First-principles data

| Formula | Space group | System | Method | Result |
|---|---|---|---|---|
| orthorhombic Mg₂AsO₅ | Pnnm, #58 | - | PBEsol | lattice constant a 8.228 Å; lattice constant b 8.389 Å; lattice constant c 6.139 Å; density 3.190 g/cm³; mean distance to the nearest neighbour 1.808 Å; shortest distance from As to its first shell of neighbours 1.712 Å |
| monoclinic HfSnSiO₆ | P2, #3 | +1% biaxial strain in the (001) plane | PBE | lattice constant a 5.691 Å; lattice constant b 6.420 Å; lattice constant c 5.695 Å; density 3.780 g/cm³; mean distance to the nearest neighbour 1.772 Å; shortest distance from Hf to its first shell of neighbours 1.940 Å |